Computed values

## orthorhombic GeTa₄Te₄ (100) (Pbam)
r2SCAN+rVV10 results
remark: perhaps lowered by a distortion
surface formation energy: 0.17 J/m2

## monoclinic SrY₂Al₂Ge₂Te₃ (112) (Cm)
r2SCAN+rVV10 results
surface formation energy: 0.70 J/m2

## orthorhombic TlAsS₃ (211) (Immm)
r2SCAN+rVV10 results
surface formation energy: 0.22 J/m2

## monoclinic MgIn₂SnN₄ (210) (Pc)
r2SCAN+rVV10 results
surface formation energy: 1.78 J/m2

## Ni23Ge6Se4 (C222), (010) surface
r2SCAN+rVV10 results
surface formation energy: 0.38 J/m2

## SrPbTe2 (R-3m), (10-17) surface
r2SCAN+rVV10 results
surface formation energy: 0.44 J/m2

## orthorhombic Ca₂LaGeS₄Cl₃ (130) (Cmc2₁)
r2SCAN results
surface formation energy: 0.34 J/m2

## FeCo2Si3 (P212121), (210) surface
r2SCAN results
surface formation energy: 2.23 J/m2

## Co2(SeO3)F2 (Pnma), (021) surface
r2SCAN+U results
surface formation energy: 0.65 J/m2

## orthorhombic NbVO₄ (111) (Pbcn)
r2SCAN results
surface formation energy: 1.02 J/m2

## triclinic Zr₂₄GeO₄₇ (111) (P1)
r2SCAN results
remark: may be polar
surface formation energy: 1.39 J/m2

## rhombohedral C₅₁S (101̄1) (R3)
r2SCAN results
surface formation energy: 2.87 J/m2

## triclinic CaHf₁₅O₃₁ (113̄) (P1)
r2SCAN results
surface formation energy: 1.15 J/m2

## Cs8PdI6 (P4/mmm), (104) surface
r2SCAN+rVV10 results
remark: may be polar
surface formation energy: 0.24 J/m2

## MgWN2 (P63/mmc), (0001) surface
r2SCAN+rVV10 results
surface formation energy: 2.92 J/m2

## triclinic Sr₁₆Bi₇PdPtSc₇O₄₈ (1̄11) (P1̄)
r2SCAN results
remark: may be polar
surface formation energy: 1.31 J/m2